amorphous InGaZnO4 of low density (4.75 g/cm³), O atom (bonded to 2 In and 1 Zn; 1.74 Å from the defect) at interstitial H (charge +1; as a hydroxyl; nearest metals Zn at 2.5 Å, In at 2.6 Å, Zn at 2.6 Å, In at 2.8 Å and In at 3.0 Å) / LAK on r2SCAN geometries (remark: such values missed their lab check; a learned potential made the glass) / electric quadrupole coupling constant C_Q of the O-17 nucleus: -2.02 MHz
amorphous In-Ga-Zn-O (In:Ga:Zn = 3:1:2), O atom (of a hydroxyl; neighbours Zn at 2.02 Å (which has 4 O), In at 2.24 Å (5 O); H at 0.985 Å; 0.98 Å from the defect) at interstitial H (charge -1; as a hydroxyl; nearest metals Zn at 2.4 Å, Zn at 2.4 Å, Zn at 2.6 Å, In at 2.6 Å and In at 2.7 Å) / LAK on r2SCAN geometries (remark: such values missed their lab check; a learned potential made the glass; it may ionize in a larger cell; metals trap two of the electrons, and in HSE06 such forms are almost never as stable as charge +1; the sign means little, as η is near 1) / electric quadrupole coupling constant C_Q of the O-17 nucleus: -5.38 MHz / EFG asymmetry parameter η: 0.78
amorphous In-Ga-Zn-O (In:Ga:Zn = 1:3:2), O atom (bonded to 1 In, 1 Ga and 1 Zn; 3.69 Å from the defect) at interstitial H (charge -1; as a hydroxyl; nearest metals Zn at 2.2 Å, Ga at 2.5 Å, Ga at 2.7 Å, In at 2.8 Å and Ga at 3.0 Å) / LAK on r2SCAN geometries (remark: such values missed their lab check; a learned potential made the glass; it may ionize in a larger cell; metals trap two of the electrons, and in HSE06 such forms are almost never as stable as charge +1; includes a lasting rearrangement of the glass) / electric quadrupole coupling constant C_Q of the O-17 nucleus: 2.31 MHz
amorphous In-Ga-Zn-O (In:Ga:Zn = 1:1:4), O atom (bonded to 1 In and 3 Zn; 3.26 Å from the defect) at an O vacancy (charge 0; the missing O was bonded to 1 In, 1 Ga and 1 Zn; nearest metals Ga at 1.4 Å, In at 1.8 Å, Zn at 2.5 Å, In at 3.5 Å and In at 3.5 Å) / DFT-r2SCAN (remark: such values missed their lab check; a learned potential made the glass; the sign means little, as η is near 1) / electric quadrupole coupling constant C_Q of the O-17 nucleus: 1.45 MHz / EFG asymmetry parameter η: 0.99